Within HSE06 with spin-orbit coupling where it matters, at 300 K, ordered GeSe0.5S0.5 (#11) (carriers: electrons) is found to have a density-of-states mass of the electrons in HSE06 of 1.24 mₑ.

In2Se3 (indium sesquiselenide) (#186) was studied in HSE06 with spin-orbit coupling where it matters, at 300 K, where its density-of-states mass of the electrons in HSE06 equals 1.34 mₑ.

Within HSE06, InO(NO3) (#13) is found to have a density-of-states mass of the electrons in HSE06 of 0.67 mₑ, a complexity factor of the electrons in HSE06 of 1.4, an electron mass in HSE06, in the lightest direction of 0.36 mₑ, an electron mass in HSE06, in the heaviest direction of 2.48 mₑ, a least vertical distance from the electrons' band to the next, near its edge, in HSE06 of 1.7 eV and an assured complexity factor of the electrons in HSE06 of 1.4.

ZnSi7P2 (P-4m2) was studied in HSE06 with spin-orbit coupling where it matters, at 300 K, where its density-of-states mass of the electrons in HSE06 equals 0.50 mₑ.